Simulation summary

[r2SCAN] a-InZnO (In:Zn = 1:5), O atom (bonded to 4 Zn; 3.61 Å from the defect) at an O vacancy holding one H (charge -1; as H on metal; the missing O was bonded to 4 Zn; nearest metals Zn at 1.7 Å, Zn at 1.8 Å, Zn at 1.9 Å, Zn at 2.1 Å and Zn at 3.2 Å) (remark: such values missed their lab check; a learned potential made the glass; it may ionize in a larger cell; metals trap two of the electrons, and in HSE06 such forms are almost never as stable as charge +1): quadrupole coupling C_Q of ¹⁷O = 1.28 MHz, field-gradient asymmetry η = 0.64
[HSE06 on r2SCAN geometries] a-InGaO (In:Ga = 2:1), O atom (bonded to 2 In and 2 Ga; 2.66 Å from the defect) at an O vacancy holding one H (charge +1; as H on metal; the missing O was bonded to 2 In and 1 Ga; nearest metals In at 1.9 Å, Ga at 2.0 Å, In at 2.5 Å, In at 3.4 Å and In at 3.4 Å) (remark: such values missed their lab check; a learned potential made the glass): quadrupole coupling C_Q of ¹⁷O = 1.73 MHz
[r2SCAN with a full core hole] a-InGaO (In:Ga = 1:5), random O atom, no defects (remark: such values missed their lab check; a learned potential made the glass): onset of the O K-edge absorption (where the cross-section reaches 0.25 Mb, with 1 eV broadening, calibrated to ZnO's measured peak, mean over 64 sites) = 532.60 eV, onset of the O K-edge absorption (where the cross-section reaches 0.25 Mb, with 1 eV broadening, calibrated to ZnO's measured peak, lowest of 64 sites) = 530.98 eV, onset of the O K-edge absorption (where the cross-section reaches 0.25 Mb, with 1 eV broadening, calibrated to ZnO's measured peak, highest of 64 sites) = 533.24 eV, scatter (1σ) of the onset of the O K-edge absorption (over 64 sites) = 0.46 eV, onset of the O K-edge absorption (where the cross-section reaches 0.25 Mb, with 1 eV broadening, calibrated to ZnO's measured peak, mean over the 37 sites where it's bonded to 3 Ga) = 532.79 eV, onset of the O K-edge absorption (where the cross-section reaches 0.25 Mb, with 1 eV broadening, calibrated to ZnO's measured peak, mean over the 21 sites where it's bonded to 1 In and 2 Ga) = 532.37 eV
[PBEsol] Ta₇₂Si₁₈C₁₀ (amorphous), structure obtained by quenching the liquid (remark: a learned potential made the glass): typical distance from C to the nearest C = 3.34 Å, typical distance from C to the nearest Si = 3.28 Å, typical distance from C to the nearest Ta = 2.11 Å, typical distance from Si to the nearest Si = 2.92 Å, typical distance from Si to the nearest Ta = 2.54 Å, typical distance from Ta to the nearest Ta = 2.76 Å